* wurtzite AlN with Ca on 8.33% of the cation sites and Zr on 8.33% of the cation sites, (0001) film at 0% biaxial strain, one quasi-random Al40Ca4Zr4N48 cell: r2SCAN+rVV10 effective coordination number of Al 3.9, mean bond length of aluminum atoms 1.901 angstrom, effective coordination number of Ca 4.0, mean bond length of calcium atoms 2.251 angstrom, effective coordination number of Zr 4.1, mean bond length of zirconium atoms 2.069 angstrom
* polar orthorhombic (Pca21) HfO2 with Al on 12.5% of the cation sites, Ce on 6.25% of the cation sites and compensating vacancies on 3.12% of the O sites, stress-free, one quasi-random Hf26Al4Ce2O62 cell: r2SCAN+rVV10 effective coordination number of Al 5.2, mean bond length of aluminum atoms 1.915 angstrom, effective coordination number of Hf 6.5, mean bond length of hafnium atoms 2.118 angstrom, effective coordination number of Ce 6.6, mean bond length of cerium atoms 2.271 angstrom
* In-doped wurtzite AlN with In on 8.33% of cation sites, zero pressure, one Al44In4N48 SQS: r2SCAN+rVV10 effective coordination number of Al 4.0, mean bond length of aluminum atoms 1.895 angstrom, effective coordination number of In 4.0, mean bond length of indium atoms 2.106 angstrom, effective coordination number of N 3.9, mean bond length of nitrogen atoms 1.903 angstrom
* zinc blende Al0.67Sc0.33N with P on 8.33% of the anion sites, stress-free, one quasi-random Al32Sc16P4N44 cell: r2SCAN+rVV10 effective coordination number of Al 3.7, mean bond length of aluminum atoms 1.918 angstrom, effective coordination number of Sc 3.9, mean bond length of scandium atoms 2.096 angstrom, effective coordination number of N 3.8, mean bond length of nitrogen atoms 1.954 angstrom